Computed values

With TASK, we obtain for MgBi2Te4 in R-3m (+2.4% shear strain between [0001] and [1-100]) a computed E_g^dir of 1.517 eV.